Calculated properties

BaInBi in Pnma by r2SCAN+rVV10 -> mass density 7.10 g/cm^3, energy relative to the most stable decomposition products 96 meV per atom, E_coh per atom 3.19 eV atom⁻¹, D(EF) 0.22 per eV per atom
Cs3GaSe3 in #14 by r²SCAN -> high-frequency dielectric constant ε∞ (r2SCAN) 3.84
Fe3Co2 in #166 by r²SCAN -> maximum local magnetic moment 3.00 Bohr magnetons, saturation magnetic polarisation Js 2.47 T, absolute DOS spin polarization at EF 37 %, energy by which FM order is favored over the best competing order 231 meV per magnetic atom [measured: Co0.4Fe0.6 (alloy): saturation magnetisation 2.43 T (film, electrodeposited with boron reducer, annealed at 200 C)]
MgAlBO4 in #62 by r²SCAN -> mass density 3.46 g/cm^3, energy relative to the most stable decomposition products -12 meV per atom, E_coh per atom 6.29 eV atom⁻¹ [measured: density 3.446 g/cm³ (sinhalite, calculated from X-ray cell)]
Cu7Ge in #225 by r²SCAN -> shear modulus G 48 GPa, E 130 GPa
TaNi2 in I4/mmm, (001) surface, no spin by r²SCAN -> surface energy 2.71 J m⁻²
HfZr3O8 in I-42m, (112) surface by r²SCAN -> surface energy 1.31 J m⁻²
AgGaTe2 in I-42d by DD-RSH-CAM -> theoretical DD-RSH-CAM band gap 1.52 eV [measured: band gap 1.32 eV (chalcopyrite, direct)]
CdC4N2H10Cl4F6 in #15 by r2SCAN+rVV10 -> magnetization M 0.00 μB/atom
Ti4SiN3 in #194 by r²SCAN -> energy cost of the most favourable interchange of two atoms of different species 3.38 eV
SnGeSi2 in #122 by r2SCAN+rVV10 -> magnetization M 0.00 μB/atom
Nb3Se3S in #176 by r²SCAN -> K0 86 GPa
LaAg2 in Imma by r²SCAN -> K0 61 GPa
Ti2NbCo3 in #74 by r²SCAN -> shear modulus G 81 GPa, E 209 GPa
Bi4TeS5 in #11 by r2SCAN+rVV10 -> mass density 6.95 g/cm^3, energy relative to the most stable decomposition products 30 meV per atom, E_coh per atom 3.20 eV atom⁻¹
Sc2Al in #194 by r²SCAN -> ΔHf -0.38 eV atom⁻¹
Er2ZnS4 in Pnma, Cu on Zn's site by the study of a defect (r2SCAN, against HSE06's band edges) -> defect formation energy at mid-gap under the most favorable growth conditions -0.19 eV, ΔHf of the defect at EF = E_VBM + Eg/2 on its energetically preferred site, in its most favorable growth limit -0.19 eV
Nb4As3 in #63 by r²SCAN -> magnetization M 0.00 μB/atom
ThHfN2 in #166, neutral nitrogen-site vacancy, N-rich by r²SCAN -> formation energy 4.08 eV
Ca2Pt2Ga in #15 by r²SCAN -> magnetization M 0.00 μB/atom
BiNiO4 in I41md, (100) surface by r2SCAN+U -> CO adsorption energy at a metal or metalloid cation site -0.35 eV
AcCu3(11-20) in #194 by r²SCAN -> work function Φ 3.41 eV
NdScSi(001) in #139 by r²SCAN -> surface energy 0.77 J m⁻²
Y3Bi8InTa4O28 in P2/m by r2SCANh -> theoretical energy gap including spin-orbit interaction 2.92 eV, mass density 8.49 g/cm^3, energy relative to the most stable decomposition products 62 meV per atom